With r2SCAN, we obtain for Lu3O (space group R-3c) (on the lattice of Y3O) a density of states within about 0.2 eV of the Fermi level of 1.024 states/eV per atom.